Simulation summary

gas-phase dissociative electron attachment e⁻ + Al(CH2Ph)Cl2 → Al(CH2Ph)Cl + Cl⁻ by CCSD(T)//ωB97X-D3(BJ) (remark: not checked against measurements) -> thermodynamic energy threshold E_thr at 0 K 1.56 eV
gas-phase ion-pair formation e⁻ + In(NH2)(NHtBu)2 → In(NH2)(NHtBu)⁻ + NHtBu⁺ (rearranged) + e⁻ by ωB97M-V//ωB97X-D3(BJ) (remark: not checked against measurements) -> thermodynamic energy threshold E_thr at 0 K 5.87 eV
gas-phase dissociative electron attachment e⁻ + Nb(O)Et3 → Nb(O)Et2 + C2H5⁻ by ωB97M-V//ωB97X-D3(BJ) (remark: not checked against measurements) -> thermodynamic energy threshold E_thr at 0 K 2.88 eV
gas-phase dissociative electron attachment e⁻ + La(NH2)(NMe2)2 → La(NMe2)2 + NH2⁻ by PBE0-D3(BJ)//ωB97X-D3(BJ) (remark: not checked against measurements) -> thermodynamic energy threshold E_thr at 0 K 3.30 eV
gas-phase dissociative electron attachment e⁻ + MgCp(OSiMe3) → MgCp + OSiMe3⁻ by PBE0-D3(BJ)//ωB97X-D3(BJ) (remark: not checked against measurements) -> thermodynamic energy threshold E_thr at 0 K 2.01 eV
gas-phase dissociative ionization e⁻ + Fe(CO)4(NMe3) → Fe(CO)4⁺ + NMe3 + 2 e⁻ by PBE0-D3(BJ)//ωB97X-D3(BJ) (remark: not checked against measurements; the double hybrid and the other functionals disagree; a ground state's spin is unsure) -> thermodynamic energy threshold E_thr at 0 K 8.30 eV
gas-phase dissociative electron attachment e⁻ + InMe2Ph → InMePh + CH3⁻ by CCSD(T)//ωB97X-D3(BJ) (remark: not checked against measurements) -> thermodynamic energy threshold E_thr at 0 K 2.70 eV
gas-phase dissociative electron attachment e⁻ + MnCp(CO)2(CNMe) → MnCp(CO)2⁻ + CNMe, CNMe: methyl isocyanide by PBE0-D3(BJ)//ωB97X-D3(BJ) (remark: not checked against measurements; the double hybrid and the other functionals disagree) -> thermodynamic energy threshold E_thr at 0 K 0.67 eV
gas-phase dissociative electron attachment e⁻ + TePh2 → TePh + Ph⁻ by PBE0-D3(BJ)//ωB97X-D3(BJ) (remark: not checked against measurements) -> thermodynamic energy threshold E_thr at 0 K 1.71 eV
gas-phase dissociative ionization e⁻ + V(SMe)4 → V(SMe)3⁺ (rearranged) + SMe + 2 e⁻ by B2GP-PLYP-D3(BJ)//ωB97X-D3(BJ) (remark: not checked against measurements; spin-contaminated) -> thermodynamic energy threshold E_thr at 0 K 10.19 eV
gas-phase dissociative ionization e⁻ + Al(CH2tBu)Cl2 → AlCl2 + CH2tBu⁺ (rearranged) + 2 e⁻ by CCSD(T)//ωB97X-D3(BJ) (remark: not checked against measurements) -> thermodynamic energy threshold E_thr at 0 K 10.06 eV
gas-phase ion-pair formation e⁻ + NbF5(OMe2) → NbF5⁻ + Me2O⁺ + e⁻ by PBE0-D3(BJ)//ωB97X-D3(BJ) (remark: not checked against measurements) -> thermodynamic energy threshold E_thr at 0 K 8.67 eV
the gas-phase dissociative ionization e⁻ + YEt2(OH) → YEt2⁺ + OH + 2 e⁻ by ωB97M-V//ωB97X-D3(BJ) (remark: not checked against measurements) -> thermodynamic energy threshold E_thr at 0 K 10.68 eV
gas-phase dissociative ionization e⁻ + Sb(SiMe3)Cl2 → Sb(SiMe3)Cl⁺ (rearranged) + Cl + 2 e⁻ by r²SCAN-D4//ωB97X-D3(BJ) (remark: not checked against measurements) -> thermodynamic energy threshold E_thr at 0 K 10.67 eV
gas-phase ion-pair formation e⁻ + GaMe3(thf) → GaMe2(thf)⁺ + CH3⁻ + e⁻, thf: tetrahydrofuran by PBE0-D3(BJ)//ωB97X-D3(BJ) (remark: not checked against measurements) -> thermodynamic energy threshold E_thr at 0 K 7.95 eV
the gas-phase dissociative ionization e⁻ + LaCl2(OEt) → LaCl2⁺ + OEt + 2 e⁻ by CCSD(T)//ωB97X-D3(BJ) (remark: not checked against measurements; a structure keeps a stray imaginary mode) -> thermodynamic energy threshold E_thr at 0 K 11.02 eV